{"formula": "orthorhombic Co2NiSi6", "sg": "Immm", "case": "(100) surface plane, 7.5 Å thick", "xc": "GGA-PBEsol", "vacuum work function [eV]": 5.08}
{"formula": "trigonal In3GaSe2S2", "sg": "P3m1", "case": "neutral interstitial In (In(i)), vs. pure elements, 32 atoms/cell", "xc": "r2SCAN+D3(BJ)", "remark": "doubtful: it includes the strain energy of another functional's geometry", "defect formation enthalpy ΔH_f [eV]": 1.87}
{"formula": "orthorhombic iron(III) niobate", "sg": "Cmmm", "xc": "GGA-PBEsol", "remark": "not the ground state", "maximum local spin moment [μB]": 3.888}
{"formula": "PdSeS", "sg": "P21/c", "case": "Br substituting for S, 1 in 8", "xc": "PET-OMAD-S (machine-learned potential)", "remark": "doubtful: it includes the strain energy of another functional's geometry", "ΔE_sub [eV]": 0.94}
{"formula": "face-centered cubic titanium", "case": "(110) surface plane, 5.7 Å thick", "xc": "GGA-PBEsol", "vacuum work function [eV]": 3.41, "lab value": "Ti (P63/mmc): work function 4.1 eV (approximate value, photoelectric threshold)"}
{"formula": "monoclinic TaWCN", "sg": "Cm", "xc": "WC", "heat of formation [eV/atom]": -0.83}
{"formula": "monoclinic Ta3Nb4VC5N3", "sg": "Cm", "xc": "RPBE", "remark": "doubtful: it includes the strain energy of another functional's geometry", "ΔE_mix vs. Cm Ta3Nb4VN8 and Cm Ta3Nb4VC8 [meV atom⁻¹]": -18.07}
{"formula": "Ti3CN2", "sg": "Immm", "case": "(001) surface, 4.5 Å film", "xc": "GGA-PBEsol", "surface formation energy [J/m2]": 3.11}
{"formula": "hexagonal PtPdSi", "sg": "P-62m", "xc": "PET-OMat-S (machine-learned potential)", "atomic volume [Å³ per atom]": 14.8}
{"formula": "monoclinic BaPCl", "sg": "Cc", "xc": "GGA-PBE", "m_h* (harmonic average over directions) [mₑ]": 1.104}
{"formula": "cubic lithium arsenide", "sg": "Fm-3m", "case": "(110) surface plane, 19.5 Å thick", "xc": "TPSS", "remark": "doubtful: it includes the strain energy of another functional's geometry", "surface formation energy [J/m2]": 0.70}
{"formula": "orthorhombic Ti2CrSi6", "sg": "C222", "case": "(001) surface plane, 12.9 Å thick", "xc": "GGA-PBE", "remark": "doubtful", "surface formation energy [J/m2]": 1.82}